DFT-r2SCAN run on monoclinic HfO2 in P21/c, Hg on Hf's site, charge -2 finished: ⟨q_Bader⟩ over 2 O atoms at 2.2 Å from the defect centre = -1.22 e, net Bader charge of one oxygen atom located 2.3 Å from the centre of the defect = -1.28 e, ⟨q_Bader⟩ over 2 O atoms at 2.4 Å from the defect centre = -1.27 e, ⟨q_Bader⟩ over 2 O atoms at 2.5 Å from the defect centre = -1.31 e, net Bader charge of one hafnium atom located 3.3 Å from the centre of the defect = 2.63 e, ⟨q_Bader⟩ over 2 Hf atoms at 3.4 Å from the defect centre = 2.65 e
DFT-r2SCAN run on alpha-Al2O3 in R-3c, As on the Al site, in the q = +2 charge state finished: ⟨q_Bader⟩ over 3 O atoms at 1.8 Å from the defect centre = -1.43 e, ⟨q_Bader⟩ over 3 O atoms at 1.9 Å from the defect centre = -1.48 e, net Bader charge of one aluminum atom located 2.7 Å from the centre of the defect = 2.50 e, ⟨q_Bader⟩ over 3 Al atoms at 2.9 Å from the defect centre = 2.51 e, ⟨q_Bader⟩ over 3 O atoms at 3.2 Å from the defect centre = -1.67 e, ⟨q_Bader⟩ over 2 Al atoms at 3.3 Å from the defect centre = 2.51 e